| Compound | Space group | Case | Theory | Remark | Result |
|---|---|---|---|---|---|
| gas-phase electron-impact dissociative ionization MoHCl4 + e⁻ → H⁺ + MoCl4 + 2e⁻ | - | - | PBE0-D3(BJ)//ωB97X-D3(BJ) | not checked against measurements | thermodynamic energy threshold E_thr at 0 K 14.87 eV |
| hexagonal Ni4LuB | P6/mmm | r2SCAN-optimized geometry | PBEsol + Boltzmann transport with a constant mean free path | the same calculation in r2SCAN missed its lab check; so anisotropic that a polycrystal's value can lie far from the mean | apparent carrier concentration from the magnitude of the mean Hall coefficient at 295 K 14.6 ×10²² cm⁻³; μH/λ at 295 K (mean free path λ in nm) 0.287 cm²/(V s) |
| the gas-phase abstraction SiHCl3 + CF3 → SiCl3 + CHF3 | - | - | transition-state theory with Eckart tunneling on CCSD(T)//ωB97X-D3(BJ) | this method's rates of abstraction were about tenfold off measurements | log10 k_HPL at 100 °C (k in cm³/molecule/s) -17.2; log10 k_HPL at 200 °C (k in cm³/molecule/s) -16.4; log10 k_HPL at 300 °C (k in cm³/molecule/s) -15.9; log10 k_HPL at 400 °C (k in cm³/molecule/s) -15.5 |
| trisilylamine adsorbed on hydroxylated bixbyite Y2O3(111), with 3.1 bridging OH per nm² | - | coverage 0.52 per nm², intact | r2SCAN+rVV10 | - | deformation energy of the surface 0.86 eV; adsorbate preparation energy 2.96 eV; adsorbate-surface interaction energy relative to the deformed fragments -5.79 eV; ΔEc,nl on adsorption (nonlocal dispersion term) -0.51 eV |
| gas-phase electron-impact dissociative ionization AlH3(CO) + e⁻ → H⁺ + AlH2(CO) + 2e⁻ | - | - | ωB97M-V//ωB97X-D3(BJ) | not checked against measurements | thermodynamic energy threshold E_thr at 0 K 16.69 eV |
| the gas-phase dissociative electron attachment e⁻ + CF3CH2CH3 → CH3CH2CF2 + F⁻ | - | parent molecule: 1,1,1-trifluoropropane | B2GP-PLYP-D3(BJ)//ωB97X-D3(BJ) | not checked against measurements | thermodynamic energy threshold E_thr at 0 K 1.98 eV |
| pair of neutral Y and Ba atoms in vacuum | - | lowest-energy state found, with respect to the isolated atoms | scalar-relativistic MP2 | not checked against measurements | interaction energy at a separation of 1.4 Å 65.17 eV; interaction energy at a separation of 1.5 Å 45.53 eV; interaction energy at a separation of 1.6 Å 31.93 eV; interaction energy at a separation of 1.8 Å 15.49 eV; interaction energy at a separation of 2 Å 7.579 eV; interaction energy at a separation of 2.6 Å 1.384 eV |
| hydroxylated α-cristobalite SiO2(101) with 4.9 single silanols per nm² | - | etch step (*NH)2(*O)SiF + H(g) → (*NH)(*O)SiHF + *NH• (H• breaking the Si-N back bond, from the Si side; NH in place of two of the site's O neighbours), cell area 1.63 nm² | ωB97M-V//r2SCAN+rVV10 | not checked against measurements; the product is barely a minimum | energy of reaction, separated reactants to product 1.28 eV |
| an extra La atom in phosphosilicate glass with one P to eight Si | - | charge +3, Fermi level at mid-gap, mean over cells' lowest sites | r²SCAN | not checked against measurements; the glass is a bond-switching model | solution energy with bulk lanthanum as the reference state -1.26 eV; E_sol vs. isolated La atom -5.19 eV |
| Si-Cl bond scission by NH3 in the halogen-etched Si model cluster Si(SiH3)3-Cl in water | - | 3 additional explicit water molecules, 1 M etchant, associative mechanism | ωB97M-V/SMD//B3LYP-D4 | this method missed its lab check; no saddle was found, so a constrained structure stands in for it | ΔG_TS2 relative to the free reactants (Si-Cl breaking, T = 25 °C) 46.8 kJ/mol |
| cleavage of iodine from surface-bound SiBrI, with SiBr and I both staying adsorbed, on tetragonal MoSi2(112) terminated by silicon | - | - | optB88-vdW//rev-vdW-DF2 | the same calculation in rev-vdW-DF2 missed its lab check | activation energy (Ea) relative to the adsorbed reactant state 0.08 eV |
| orthorhombic NiSi | Pnma | MnP structure with b < a < c, under (010) biaxial tension, equal in-plane strains, zero out-of-plane normal stress | GGA-PBEsol | not well converged with the k-mesh, so an early peak may not be real; past the peak, where the crystal may have given way | mean in-plane true stress σ∥ (biaxial ε = 3%) 2.56 GPa |
| gas-phase reaction MoCl5 + HOSiH2OSiH2OH → Mo(OSiH2OSiH2OH)Cl4 + HCl | - | second reactant: a molecular model of a pair of neighbouring silanols; surface modeled: silica | ωB97X-D3(BJ) | - | newly formed H–Cl bond distance in product 2 1.28 Å; Mayer bond order of the new H-Cl bond in the second product 0.99 |
| a-InZnO (In:Zn = 2:1) | - | O atom (neighbours In at 2.10 Å (which has 6 O), In at 2.10 Å (6 O), Zn at 2.14 Å (5 O), In at 2.18 Å (4 O); 2.84 Å from the defect) at an O vacancy holding one H (charge 0; as H on metal; the missing O was bonded to 2 In and 1 Zn; nearest metals In at 2.0 Å, In at 2.0 Å, Zn at 3.0 Å, Zn at 3.3 Å and In at 3.7 Å) | r²SCAN | not checked against measurements; a learned potential made the glass; it may ionize in a larger cell; this form is never the stable one in HSE06 | Fermi contact coupling A_iso of ¹⁷O -74.0 MHz; ¹⁷O HFC tensor principal value of least magnitude -61.0 MHz; principal ¹⁷O HFCC (middle in magnitude) -61.0 MHz; largest-magnitude ¹⁷O A-tensor principal component -99.0 MHz |
| gas-phase reaction Rh(hfac)(cod) + H2 → RhH(cod) + Hhfac | - | cod: 1,5-cyclooctadiene, hfac: hexafluoroacetylacetonato | transition-state theory on r2SCAN-D4//PBE0-D3(BJ) | not checked against measurements; the saddle lies below the separated products; oxidative addition wasn't searched | log10(k′/s⁻¹), with k′ the pseudo-first-order rate constant at 100 Pa co-reactant and 200 °C -11.9; log10(k′/s⁻¹), with k′ the pseudo-first-order rate constant at 100 Pa co-reactant and 300 °C -7.9; log10(k′/s⁻¹), with k′ the pseudo-first-order rate constant at 100 Pa co-reactant and 400 °C -5.0 |
| (100) surface of β-ZrF4 | - | reaction Zr(hfac)4* → Zr vacancy + Zr(hfac)4(g) at a top Zr atom (originally bonded to 6 F), cell area 1.54 nm² | r2SCAN+rVV10 | not checked against measurements; a state may be metastable; crowded by its periodic images | desorption energy of the volatile etch product 2.06 eV |